Computed values

Formula	Symmetry	Theory	Result	expt.
BC20BrF14	#2	HSE06	calculated electronic band gap 2.70 eV	-
B2S3	#44	r²SCAN	formation energy per atom -0.42 eV per atom	B2S3 (phase not stated): formation enthalpy -238 kJ/mol (298 K)
K2InGaSn4	#9	HSE06	calculated Eg (direct) 1.15 eV	-
ZnAl	R-3m	r²SCAN	formation energy per atom 0.02 eV per atom	-